Calculated properties

7-layer stack of BN in Ab Bc Ca Ab Bc Ca Ab stacking, sites lettered from the bottom, anions in capitals by HSE06 on r2SCAN+rVV10 geometries (remark: not checked against measurements) → ⟨φ⟩_2 − ⟨φ⟩_1 (layer averages of the electrostatic potential at the atoms, numbered from the lowest layer) 133.7 mV, ⟨φ⟩_3 − ⟨φ⟩_2 (layer averages of the electrostatic potential at the atoms, numbered from the lowest layer) 120.1 mV, ⟨φ⟩_4 − ⟨φ⟩_3 (layer averages of the electrostatic potential at the atoms, numbered from the lowest layer) 118.1 mV, ⟨φ⟩_5 − ⟨φ⟩_4 (layer averages of the electrostatic potential at the atoms, numbered from the lowest layer) 119.8 mV, ⟨φ⟩_6 − ⟨φ⟩_5 (layer averages of the electrostatic potential at the atoms, numbered from the lowest layer) 116.0 mV, ⟨φ⟩_7 − ⟨φ⟩_6 (layer averages of the electrostatic potential at the atoms, numbered from the lowest layer) 91.1 mV
multilayer WS₂ (N = 5) with layer sequence AbA BcB AbA BaB AcA, sites lettered from the bottom, anions in capitals by HSE06 on r2SCAN+rVV10 geometries (remark: not checked against measurements) → ⟨φ⟩_2 − ⟨φ⟩_1 (layer averages of the electrostatic potential at the atoms, numbered from the lowest layer) -41.4 mV, ⟨φ⟩_3 − ⟨φ⟩_2 (layer averages of the electrostatic potential at the atoms, numbered from the lowest layer) 48.8 mV, ⟨φ⟩_4 − ⟨φ⟩_3 (layer averages of the electrostatic potential at the atoms, numbered from the lowest layer) -0.2 mV, ⟨φ⟩_5 − ⟨φ⟩_4 (layer averages of the electrostatic potential at the atoms, numbered from the lowest layer) -54.3 mV
5-layer stack of WSe2 in AbA CaC AbA BaB AbA stacking, sites lettered from the bottom, anions in capitals by rev-vdW-DF2 (remark: not checked against measurements) → ⟨φ⟩_2 − ⟨φ⟩_1 (layer averages of the electrostatic potential at the atoms, numbered from the lowest layer) 60.7 mV, ⟨φ⟩_3 − ⟨φ⟩_2 (layer averages of the electrostatic potential at the atoms, numbered from the lowest layer) -51.1 mV, ⟨φ⟩_4 − ⟨φ⟩_3 (layer averages of the electrostatic potential at the atoms, numbered from the lowest layer) -1.1 mV, ⟨φ⟩_5 − ⟨φ⟩_4 (layer averages of the electrostatic potential at the atoms, numbered from the lowest layer) -9.7 mV
AbA-BcB-CbC-BaB-stacked 4-layer MoS₂, sites lettered from the bottom, anions in capitals by DFT (LDA) (remark: not checked against measurements) → ⟨φ⟩_2 − ⟨φ⟩_1 (layer averages of the electrostatic potential at the atoms, numbered from the lowest layer) -68.8 mV, ⟨φ⟩_3 − ⟨φ⟩_2 (layer averages of the electrostatic potential at the atoms, numbered from the lowest layer) -1.9 mV, ⟨φ⟩_4 − ⟨φ⟩_3 (layer averages of the electrostatic potential at the atoms, numbered from the lowest layer) -93.8 mV